Relaxed structures from a DFT study of Cu on Ga's site at the Ga core of the 30° Shockley partial in GaSb (F-43m)

They can include metastable forms and reference structures, such as a clean host or a free molecule. Learned potentials proposed many of the starting structures, and made any amorphous part.

The defect in the perfect supercell (CuGa287Sb288, charge -1, net moment 1 μB), relaxed in r2SCAN:
576
Lattice="22.5373 -21.2484 0 22.5373 21.2484 0 0 0 17.3492" pbc="T T T"
Sb 22.535 -18.595 0
Ga 25.037 -17.708 0
Sb 17.528 -15.053 0
Sb 25.038 -15.053 0.001
Ga 20.031 -14.166 0
Ga 27.542 -14.165 0
Sb 12.52 -11.511 0
Sb 20.031 -11.509 0.001
Sb 27.542 -11.511 0.002
Ga 15.023 -10.624 0
Ga 22.536 -10.624 0.001
Sb 15.024 -7.967 0
Sb 22.536 -7.968 0.001
Sb 30.051 -7.97 0.003
Ga 10.015 -7.082 -0.001
Ga 17.528 -7.081 0
Ga 25.042 -7.086 0.001
Sb 10.016 -4.424 -0.001
Sb 17.53 -4.424 0
Sb 25.047 -4.429 0
Ga 5.004 -3.541 -0.001
Ga 12.52 -3.537 -0.001
Ga 20.035 -3.539 0
Sb 5.007 -0.885 -0.001
Sb 12.521 -0.88 -0.001
Sb 20.035 -0.883 0
Sb 27.552 -0.892 0
Ga 7.51 0.004 0
Ga 15.024 0.008 -0.001
Ga 22.541 0.001 0
Sb 30.053 2.648 0
Sb 7.513 2.66 -0.001
Sb 15.024 2.666 -0.001
Sb 22.538 2.657 0
Sb 37.562 2.65 0
Ga 25.044 3.541 0
Ga 32.557 3.533 -0.001
Ga 40.065 3.537 -0.001
Ga 10.016 3.552 0
Ga 17.528 3.555 -0.002
Sb 25.041 6.197 -0.001
Sb 32.554 6.192 0
Ga 20.029 7.094 -0.001
Ga 27.545 7.081 0
Ga 35.057 7.079 0
Sb 27.544 9.738 -0.001
Ga 22.528 10.627 -0.001
Ga 30.048 10.623 -0.001
Ga 15.023 10.704 0.008
Sb 30.049 13.28 -0.001
Ga 17.469 14.137 0.015
Ga 25.033 14.164 -0.001
Sb 25.038 16.821 -0.002
Ga 22.531 21.244 -0.001
Sb 33.82 -7.955 2.148
Ga 36.355 -7.119 2.134
Ga 21.282 -17.71 2.168
Sb 21.283 -15.053 2.169
Sb 28.798 -15.048 2.168
Ga 16.276 -14.168 2.169
Ga 23.786 -14.166 2.169
Sb 16.275 -11.51 2.169
Sb 23.787 -11.51 2.17
Sb 31.308 -11.502 2.165
Ga 11.267 -10.625 2.168
Ga 18.779 -10.624 2.169
Ga 26.291 -10.625 2.17
Ga 33.815 -10.609 2.156
Sb 11.268 -7.968 2.168
Sb 18.779 -7.967 2.169
Sb 26.291 -7.969 2.172
Ga 13.771 -7.081 2.168
Ga 21.285 -7.082 2.17
Ga 28.798 -7.091 2.166
Sb 6.259 -4.426 2.168
Sb 13.773 -4.424 2.168
Sb 21.287 -4.426 2.169
Sb 28.808 -4.433 2.167
Sb 36.307 -4.449 2.155
Ga 31.321 -3.56 2.153
Ga 38.807 -3.56 2.154
Ga 8.762 -3.539 2.168
Ga 16.277 -3.537 2.168
Ga 23.794 -3.543 2.169
Sb 1.251 -0.887 2.168
Sb 8.764 -0.883 2.168
Sb 16.277 -0.88 2.168
Sb 23.793 -0.887 2.169
Sb 31.309 -0.899 2.166
Sb 38.813 -0.897 2.165
Ga 3.753 0 2.168
Ga 11.267 0.006 2.168
Ga 18.782 0.006 2.168
Ga 26.3 -0.005 2.168
Ga 33.814 -0.015 2.162
Ga 41.313 -0.008 2.165
Sb 33.809 2.647 2.167
Sb 3.755 2.656 2.168
Sb 11.269 2.662 2.168
Sb 18.781 2.662 2.166
Sb 26.296 2.652 2.169
Sb 41.317 2.651 2.168
Ga 6.259 3.545 2.168
Ga 21.286 3.545 2.168
Ga 28.801 3.536 2.168
Ga 36.311 3.535 2.168
Ga 13.771 3.554 2.167
Sb 13.771 6.21 2.164
Sb 21.284 6.201 2.166
Sb 28.798 6.193 2.168
Sb 36.309 6.194 2.169
Ga 8.765 7.093 2.167
Ga 16.276 7.098 2.168
Ga 23.788 7.084 2.168
Ga 31.302 7.079 2.168
Sb 23.787 9.74 2.166
Sb 31.301 9.736 2.168
Sb 16.271 9.751 2.16
Ga 18.775 10.631 2.17
Ga 26.29 10.624 2.168
Sb 18.783 13.284 2.165
Sb 26.292 13.28 2.166
Ga 21.282 14.162 2.171
Ga 28.795 14.165 2.168
Sb 21.282 16.819 2.165
Ga 23.783 17.704 2.168
Sb 22.535 -18.594 4.337
Ga 25.039 -17.707 4.337
Sb 17.527 -15.053 4.338
Sb 25.041 -15.051 4.337
Ga 20.03 -14.167 4.338
Ga 27.545 -14.163 4.337
Sb 12.519 -11.511 4.337
Sb 20.031 -11.51 4.338
Sb 27.548 -11.508 4.337
Ga 15.023 -10.624 4.337
Ga 22.535 -10.624 4.338
Ga 30.055 -10.623 4.334
Sb 15.023 -7.966 4.337
Sb 22.535 -7.968 4.339
Sb 30.057 -7.968 4.335
Ga 10.015 -7.082 4.336
Ga 17.527 -7.08 4.337
Ga 25.041 -7.085 4.339
Ga 32.57 -7.095 4.323
Sb 10.016 -4.425 4.337
Sb 17.529 -4.423 4.337
Sb 25.046 -4.429 4.338
Sb 32.561 -4.435 4.334
Sb 40.062 -4.432 4.331
Ga 35.071 -3.558 4.324
Ga 5.005 -3.541 4.337
Ga 12.52 -3.538 4.337
Ga 20.035 -3.539 4.337
Ga 27.555 -3.548 4.335
Sb 5.008 -0.885 4.337
Sb 12.521 -0.881 4.337
Sb 20.034 -0.882 4.337
Sb 27.551 -0.891 4.338
Sb 35.061 -0.896 4.335
Sb 42.568 -0.89 4.335
Ga 7.51 0.003 4.337
Ga 15.024 0.007 4.336
Ga 22.541 0 4.337
Ga 30.058 -0.011 4.335
Ga 37.564 -0.011 4.333
Sb 30.053 2.648 4.337
Sb 37.562 2.649 4.337
Sb 7.512 2.659 4.337
Sb 15.024 2.663 4.336
Sb 22.539 2.656 4.337
Ga 10.016 3.549 4.337
Ga 17.529 3.547 4.337
Ga 25.044 3.54 4.338
Ga 32.557 3.534 4.336
Ga 40.065 3.537 4.337
Sb 10.018 6.204 4.336
Sb 17.528 6.202 4.335
Sb 25.042 6.196 4.336
Sb 32.554 6.193 4.337
Ga 12.522 7.095 4.336
Ga 20.033 7.086 4.337
Ga 27.546 7.08 4.337
Ga 35.057 7.08 4.337
Sb 12.522 9.748 4.332
Sb 20.033 9.74 4.336
Sb 27.545 9.737 4.336
Ga 15.031 10.629 4.337
Ga 22.536 10.624 4.337
Ga 30.048 10.622 4.337
Sb 15.025 13.281 4.339
Sb 22.542 13.28 4.337
Sb 30.05 13.279 4.336
Ga 17.53 14.157 4.335
Ga 25.042 14.164 4.338
Sb 25.04 16.821 4.336
Ga 20.027 17.699 4.335
Ga 22.533 21.245 4.336
Ga 21.282 -17.709 6.506
Sb 21.284 -15.052 6.506
Sb 28.799 -15.048 6.506
Ga 16.275 -14.167 6.506
Ga 23.788 -14.165 6.506
Sb 16.274 -11.51 6.506
Sb 23.789 -11.509 6.506
Sb 31.306 -11.504 6.506
Ga 11.267 -10.625 6.506
Ga 18.778 -10.623 6.506
Ga 26.295 -10.624 6.506
Sb 11.268 -7.968 6.506
Sb 18.777 -7.966 6.506
Sb 26.296 -7.968 6.506
Sb 33.809 -7.965 6.506
Ga 13.771 -7.081 6.506
Ga 21.282 -7.082 6.506
Ga 28.806 -7.089 6.506
Ga 36.32 -7.092 6.506
Sb 6.26 -4.427 6.505
Sb 13.772 -4.424 6.506
Sb 21.287 -4.425 6.506
Sb 28.805 -4.431 6.507
Sb 36.31 -4.433 6.505
Ga 31.314 -3.554 6.506
Ga 38.815 -3.554 6.505
Ga 8.763 -3.539 6.505
Ga 16.276 -3.537 6.506
Ga 23.794 -3.543 6.507
Sb 1.25 -0.887 6.505
Sb 8.764 -0.883 6.505
Sb 16.277 -0.88 6.506
Sb 23.793 -0.886 6.506
Sb 31.307 -0.895 6.506
Sb 38.813 -0.894 6.505
Ga 3.753 0 6.505
Ga 11.268 0.006 6.506
Ga 18.782 0.004 6.506
Ga 26.299 -0.004 6.507
Ga 33.812 -0.011 6.505
Ga 41.315 -0.007 6.505
Sb 33.808 2.649 6.506
Sb 3.755 2.657 6.506
Sb 11.268 2.661 6.506
Sb 18.781 2.66 6.506
Sb 26.296 2.653 6.506
Sb 41.317 2.652 6.505
Ga 6.259 3.545 6.506
Ga 21.287 3.543 6.506
Ga 28.801 3.536 6.506
Ga 36.311 3.535 6.505
Ga 13.772 3.55 6.506
Sb 13.772 6.205 6.506
Sb 21.286 6.198 6.506
Sb 28.798 6.193 6.506
Sb 36.309 6.194 6.506
Ga 8.766 7.089 6.506
Ga 16.278 7.087 6.506
Ga 23.79 7.083 6.506
Ga 31.302 7.079 6.506
Sb 16.277 9.739 6.506
Sb 23.79 9.738 6.505
Sb 31.301 9.736 6.506
Ga 11.277 10.628 6.506
Ga 18.781 10.626 6.505
Ga 26.293 10.623 6.506
Sb 18.784 13.281 6.505
Sb 26.298 13.279 6.505
Ga 21.286 14.162 6.505
Ga 28.799 14.165 6.506
Sb 21.283 16.82 6.505
Ga 23.785 17.704 6.505
Sb 22.536 -18.594 8.674
Ga 25.039 -17.707 8.675
Sb 17.527 -15.053 8.674
Sb 25.041 -15.051 8.675
Ga 20.031 -14.166 8.674
Ga 27.545 -14.163 8.675
Sb 12.519 -11.511 8.675
Sb 20.031 -11.509 8.674
Sb 27.547 -11.508 8.675
Ga 15.023 -10.624 8.675
Ga 22.535 -10.624 8.674
Ga 30.055 -10.623 8.678
Sb 15.023 -7.966 8.675
Sb 22.535 -7.967 8.673
Sb 30.056 -7.967 8.678
Ga 10.016 -7.082 8.675
Ga 17.527 -7.08 8.675
Ga 25.041 -7.085 8.674
Ga 32.569 -7.094 8.689
Sb 10.016 -4.425 8.674
Sb 17.529 -4.423 8.675
Sb 25.046 -4.428 8.675
Sb 32.562 -4.434 8.679
Sb 40.062 -4.432 8.679
Ga 35.071 -3.556 8.685
Ga 5.006 -3.541 8.674
Ga 12.52 -3.538 8.675
Ga 20.035 -3.539 8.675
Ga 27.555 -3.548 8.678
Sb 5.008 -0.885 8.674
Sb 12.521 -0.881 8.675
Sb 20.035 -0.882 8.675
Sb 27.551 -0.891 8.676
Sb 35.06 -0.896 8.676
Sb 42.568 -0.89 8.675
Ga 7.511 0.004 8.674
Ga 15.024 0.007 8.675
Ga 22.541 0.001 8.676
Ga 30.058 -0.01 8.678
Ga 37.564 -0.01 8.677
Sb 30.053 2.649 8.676
Sb 37.562 2.65 8.674
Sb 7.513 2.659 8.675
Sb 15.024 2.663 8.676
Sb 22.539 2.657 8.676
Ga 10.016 3.549 8.675
Ga 17.529 3.548 8.676
Ga 25.044 3.54 8.676
Ga 32.557 3.534 8.675
Ga 40.065 3.537 8.674
Sb 10.018 6.204 8.676
Sb 17.528 6.203 8.677
Sb 25.042 6.196 8.675
Sb 32.554 6.193 8.675
Ga 12.522 7.095 8.676
Ga 20.033 7.087 8.674
Ga 27.546 7.08 8.675
Ga 35.057 7.08 8.674
Sb 12.522 9.748 8.68
Sb 20.033 9.741 8.675
Sb 27.545 9.737 8.675
Ga 15.031 10.629 8.677
Ga 22.536 10.625 8.674
Ga 30.049 10.623 8.675
Sb 15.025 13.282 8.674
Sb 22.541 13.28 8.673
Sb 30.05 13.28 8.675
Ga 17.529 14.157 8.676
Ga 25.042 14.165 8.673
Sb 25.041 16.821 8.674
Ga 20.027 17.7 8.675
Ga 22.533 21.245 8.674
Ga 21.282 -17.709 10.843
Sb 21.283 -15.052 10.843
Sb 28.798 -15.048 10.844
Ga 16.276 -14.167 10.843
Ga 23.787 -14.166 10.843
Sb 16.275 -11.509 10.843
Sb 23.787 -11.51 10.842
Sb 31.307 -11.502 10.848
Ga 11.267 -10.625 10.844
Ga 18.779 -10.623 10.843
Ga 26.292 -10.625 10.844
Sb 11.268 -7.968 10.844
Sb 18.78 -7.966 10.843
Sb 26.291 -7.969 10.841
Ga 13.771 -7.081 10.844
Ga 21.285 -7.082 10.843
Ga 28.798 -7.09 10.847
Sb 6.259 -4.426 10.843
Sb 13.773 -4.423 10.843
Sb 21.287 -4.425 10.844
Sb 28.808 -4.433 10.846
Ga 8.762 -3.539 10.843
Ga 16.277 -3.537 10.844
Ga 23.795 -3.543 10.845
Sb 1.251 -0.886 10.843
Sb 8.764 -0.882 10.843
Sb 16.277 -0.88 10.844
Sb 23.793 -0.886 10.844
Sb 31.309 -0.898 10.846
Sb 38.813 -0.897 10.845
Ga 3.753 0.001 10.843
Ga 11.268 0.006 10.843
Ga 18.782 0.006 10.845
Ga 26.3 -0.004 10.846
Ga 33.814 -0.014 10.849
Ga 41.313 -0.007 10.845
Sb 33.808 2.648 10.844
Sb 3.756 2.657 10.843
Sb 11.269 2.663 10.844
Sb 18.781 2.662 10.845
Sb 26.296 2.653 10.844
Sb 41.317 2.651 10.843
Ga 6.259 3.546 10.843
Ga 21.286 3.546 10.844
Ga 28.802 3.536 10.845
Ga 36.311 3.536 10.843
Ga 13.772 3.554 10.844
Sb 13.771 6.21 10.848
Sb 21.284 6.201 10.845
Sb 28.798 6.194 10.844
Sb 36.31 6.195 10.843
Ga 8.765 7.093 10.845
Ga 16.275 7.099 10.845
Ga 23.788 7.085 10.844
Ga 31.302 7.079 10.844
Sb 23.787 9.74 10.845
Sb 31.301 9.737 10.844
Ga 18.775 10.631 10.841
Ga 26.291 10.624 10.843
Sb 18.782 13.285 10.847
Sb 26.292 13.28 10.844
Ga 21.281 14.163 10.84
Ga 28.795 14.165 10.843
Sb 21.283 16.82 10.845
Ga 23.784 17.705 10.842
Ga 33.814 -10.608 10.856
Sb 33.819 -7.955 10.863
Ga 36.353 -7.117 10.878
Sb 36.306 -4.447 10.855
Ga 31.321 -3.559 10.86
Ga 38.807 -3.56 10.857
Sb 16.27 9.753 10.854
Sb 22.535 -18.594 13.011
Ga 25.038 -17.707 13.011
Sb 17.528 -15.052 13.011
Sb 25.039 -15.052 13.011
Ga 20.031 -14.166 13.012
Ga 27.542 -14.165 13.012
Sb 12.52 -11.511 13.012
Sb 20.031 -11.509 13.012
Sb 27.542 -11.511 13.011
Ga 15.023 -10.624 13.012
Ga 22.536 -10.624 13.012
Ga 30.046 -10.622 13.016
Sb 15.024 -7.967 13.012
Sb 22.536 -7.968 13.012
Sb 30.051 -7.969 13.01
Ga 10.015 -7.082 13.012
Ga 17.528 -7.081 13.012
Ga 25.042 -7.085 13.013
Sb 32.578 -4.453 13.017
Sb 10.016 -4.424 13.012
Sb 17.53 -4.423 13.012
Sb 25.047 -4.429 13.013
Sb 40.059 -4.441 13.024
Ga 5.004 -3.541 13.011
Ga 12.52 -3.537 13.012
Ga 20.035 -3.539 13.012
Ga 27.556 -3.55 13.016
Sb 5.007 -0.884 13.011
Sb 12.521 -0.88 13.012
Sb 20.035 -0.882 13.012
Sb 27.552 -0.892 13.013
Sb 35.063 -0.906 13.014
Sb 42.568 -0.891 13.012
Ga 7.51 0.004 13.011
Ga 15.024 0.008 13.012
Ga 22.541 0.001 13.013
Ga 30.06 -0.011 13.016
Ga 37.561 -0.01 13.016
Sb 30.053 2.649 13.013
Sb 7.513 2.66 13.012
Sb 15.024 2.666 13.013
Sb 22.539 2.657 13.013
Sb 37.562 2.65 13.011
Ga 25.044 3.541 13.013
Ga 32.557 3.533 13.013
Ga 40.065 3.537 13.012
Ga 10.016 3.553 13.012
Ga 17.528 3.555 13.014
Sb 10.019 6.208 13.014
Sb 17.524 6.211 13.015
Sb 25.041 6.197 13.012
Sb 32.555 6.193 13.012
Ga 12.52 7.113 13.014
Ga 20.029 7.095 13.012
Ga 27.545 7.081 13.012
Ga 35.058 7.079 13.012
Sb 20.024 9.748 13.015
Sb 27.544 9.738 13.012
Sb 12.525 9.768 13.03
Ga 22.528 10.628 13.012
Ga 30.048 10.623 13.012
Ga 15.021 10.705 13.007
Sb 22.531 13.283 13.014
Sb 30.049 13.28 13.012
Ga 17.468 14.138 12.996
Ga 25.034 14.164 13.012
Sb 25.038 16.821 13.012
Ga 20.015 17.698 13.011
Ga 22.531 21.245 13.011
Ga 32.572 -7.124 13.07
Ga 35.096 -3.576 13.063
Sb 14.961 13.349 13.113
Ga 21.284 -17.707 15.18
Sb 21.284 -15.05 15.18
Sb 28.793 -15.053 15.181
Ga 16.276 -14.168 15.18
Ga 23.788 -14.165 15.181
Sb 16.276 -11.51 15.181
Sb 23.788 -11.509 15.181
Sb 31.299 -11.509 15.181
Ga 11.267 -10.625 15.18
Ga 18.78 -10.624 15.181
Ga 26.293 -10.624 15.181
Ga 33.781 -10.558 15.181
Sb 11.268 -7.967 15.18
Sb 18.78 -7.967 15.181
Sb 26.293 -7.969 15.181
Sb 33.931 -7.923 15.18
Ga 13.771 -7.081 15.18
Ga 21.285 -7.083 15.181
Ga 28.802 -7.093 15.181
Cu 36.306 -7.097 15.182
Sb 36.331 -4.564 15.178
Sb 6.259 -4.426 15.18
Sb 13.773 -4.423 15.18
Sb 21.288 -4.426 15.181
Sb 28.811 -4.434 15.181
Ga 31.326 -3.564 15.181
Ga 38.762 -3.556 15.18
Ga 8.762 -3.539 15.18
Ga 16.277 -3.537 15.181
Ga 23.795 -3.543 15.181
Sb 1.248 -0.889 15.18
Sb 8.764 -0.881 15.18
Sb 16.277 -0.879 15.18
Sb 23.793 -0.887 15.181
Sb 31.311 -0.901 15.181
Sb 38.818 -0.893 15.18
Ga 3.751 -0.002 15.18
Ga 11.268 0.008 15.18
Ga 18.782 0.006 15.181
Ga 26.3 -0.005 15.181
Ga 33.816 -0.016 15.181
Ga 41.314 -0.003 15.18
Sb 33.809 2.646 15.181
Sb 3.753 2.654 15.18
Sb 11.269 2.665 15.18
Sb 18.781 2.663 15.18
Sb 26.296 2.653 15.181
Sb 41.319 2.655 15.18
Ga 6.255 3.542 15.18
Ga 21.286 3.547 15.181
Ga 28.802 3.536 15.181
Ga 36.311 3.534 15.18
Ga 13.771 3.558 15.18
Sb 13.771 6.215 15.181
Sb 21.282 6.203 15.18
Sb 28.798 6.194 15.181
Sb 36.31 6.194 15.18
Ga 8.758 7.089 15.181
Ga 16.271 7.117 15.18
Ga 23.787 7.086 15.181
Ga 31.302 7.079 15.181
Sb 23.785 9.741 15.18
Sb 31.301 9.737 15.18
Sb 16.254 9.773 15.181
Ga 18.76 10.644 15.18
Ga 26.289 10.624 15.18
Sb 18.753 13.298 15.18
Sb 26.291 13.281 15.18
Ga 21.258 14.16 15.18
Ga 28.794 14.166 15.18
Sb 21.278 16.819 15.179
Ga 23.779 17.703 15.18
Sb 14.962 13.347 17.248
Ga 30.045 -10.623 17.346
Ga 32.572 -7.126 17.291
Sb 32.579 -4.454 17.344
Sb 40.058 -4.442 17.335
Ga 27.556 -3.55 17.347
Ga 35.097 -3.579 17.296
Sb 35.064 -0.908 17.346
Sb 42.568 -0.891 17.347
Ga 30.06 -0.011 17.347
Ga 37.561 -0.011 17.344
Sb 10.019 6.208 17.347
Sb 17.524 6.211 17.345
Ga 12.52 7.113 17.347
Sb 20.024 9.748 17.345
Sb 12.527 9.768 17.331
Sb 22.53 13.283 17.345
Ga 20.014 17.697 17.347
